Simulation summary

Hg$_3$S$_2$Te in P3m1, No. 156, (11$\bar{2}$0)-oriented surface, 6.6 Å thick film | r2SCAN | surface energy σ: 0.18 J m-2
TiVC$_2$ in P4/mmm, No. 123, (110)-oriented surface, 6.3 Å thick film | LDA (remark: doubtful: it includes the strain energy of another functional's geometry) | surface energy σ: 1.85 J m-2
ordered SnS$_{0.5}$Te$_{0.5}$ in Cm, No. 8, (010)-oriented surface, 8.5 Å thick film | optB88-vdW (remark: doubtful: it includes the strain energy of another functional's geometry) | surface energy σ: 0.35 J m-2
NiPt in P-6m2, (11-20) surface, 8.0 Å film | MEAM (force field) | surface energy σ: 2.03 J m-2
α′-Ga$_2$S$_3$ in Cc, No. 9, (010)-oriented surface, 13.1 Å thick film | PBEsol (remark: doubtful: it includes the strain energy of another functional's geometry) | surface energy σ: 0.48 J m-2
AlSb in I$\bar{4}$m2, No. 119, (100)-oriented surface, 5.5 Å thick film | PBE | surface energy σ: 0.22 J m-2
ordered Zr$_{0.5}$Ti$_{0.5}$O$_2$ in Pmn2$_1$, No. 31, (100)-oriented surface, 3.9 Å thick film | PBEsol | surface energy σ: 0.45 J m-2
orthorhombic tridymite (SiO$_2$) in C222$_1$, No. 20, (110)-oriented surface, 4.4 Å thick film | PBE (remark: doubtful: it includes the strain energy of another functional's geometry) | surface energy σ: 0.54 J m-2 [measured: SiO2 (amorphous): mean surface energy = 0.259 J/m² (296 K, heat of solution)]